Computed values

compound	space group	case	theory	computed Eg [eV]
RbInSe₂	#12	-	GW (G0W0@r2SCAN)	2.1
(010) BaCo₂Ga₅ surface	#71	6.9 Å thick film	hybrid DFT (HSE06)	0.0
K₂RbTlCd₂Si₂S₈	#16	-	evGW0@r2SCAN	4.6
(100) Cu₂ZnO₃ surface	#59	5.9 Å thick film	vdW-DF3-opt2	0.0
Nb₃WMo₂	-	thin film exposing the (010) face, ~8 Å thick ({100} of the parent tetragonal lattice), outermost Mo replaced by Cu	hybrid DFT (HSE06)	0.0
(110) Rh₄Pt₅Zn surface	#123	5.8 Å thick film	hybrid DFT (HSE06)	0.0
(001) La₂PtPd₂ surface	#71	8.0 Å thick film	hybrid DFT (HSE06)	0.0
Ti₃MoC₄	#139	-	BEEF-vdW	0.0
(001) PtCuZn₃ surface	#15	8.7 Å thick film	hybrid DFT (HSE06)	0.0
(100) BiSO surface	#139	7.8 Å thick film	HSEsol+SOC	1.4
YInS2	R3m	-	HISS	1.8
MgNi5	Cmmm	(100) surface, 10.7 Å film	hybrid DFT (HSE06)	0.0
HfSSe	C2/m	sheet, 2 layers	mTASK	1.7
CoPd₂Ge₅Sb₃	#1	-	hybrid DFT (HSE06)	0.0
Zr4NbZn5	P4/mmm	(110) surface, 9.5 Å film	HSEsol	0.0
MgIn3Ga2O8	Imm2	-	vdW-DF3-opt1	0.0
HfZr₃S₈	#10	atomically thin sheet, 1 monolayer	rev-vdW-DF2	1.2
Au₂CuZn₄	#166	-	HSEsol	0.0
MgZn2HgSe2Te2	Pm	-	DFT (LDA)	0.4
(100) Al₂BP₂As surface	#119	7.3 Å thick film	optB86b-vdW	0.2
(101̄0) Hf₂V₃Fe surface	#194	13.3 Å thick film	HSEsol	0.0
HfZrCuSi4	-	(001) film, about 7 Å thick (on the ordered crystal's own axes), with Au for the outermost Cu	hybrid DFT (HSE06)	0.0
MgCdHg₃S₅	#160	-	DFT (PBEsol)	0.2
Be2Pb2PAs3	C2	-	N12-SX	0.5
TiPdGe	#186	-	hybrid DFT (HSE06)	0.0
ScZr₄In	#65	-	HISS	0.0
Zr2RhAu6	C2/m	(010) surface, 7.7 Å film	hybrid DFT (HSE06)	0.0
(100) U₂Ru₂Sn surface	#127	11.2 Å thick film	DFT (r2SCAN)	0.0
(110) Ni₄Zn surface	#87	3.9 Å thick film	vdW-DF2	0.0
(110) Ta₃W₅ surface	#123	4.5 Å thick film	hybrid DFT (HSE06)	0.0
NbPd3	P63/mmc	-	hybrid DFT (HSE06)	0.0
Sc3Pt3CuGe2	P-62m	(10-10) surface, 22.7 Å film	HISS	0.0